First-principles data

When CsNbS3 (space group Pm-3m) is calculated with r2SCAN, the mass density is 4.468 g/cm^3, the mean distance to the closest neighbouring atom is 2.668 Å, the unit-cell parameter a is 4.928 Å and the ⟨dNN⟩ (S site, 2-fold coordination) is 2.464 Å.
We ran PBEsol on HfCrN2 (space group P-6m2) and found that its mass density is 10.91 g/cm^3, its mean distance to the closest neighbouring atom is 2.106 Å, its unit-cell parameter a is 2.867 Å, its lattice parameter c is 5.527 Å and its ⟨dNN⟩ (Cr site, 6-fold coordination) is 2.051 Å.